We ran r2SCAN+rVV10 on the (10-1) surface of Ca5SnTe6 [C2/m] (ending in Ca5SnTe6 over Ca5SnTe6) and found that its tensile surface stress averaged over directions is 0.6 N/m.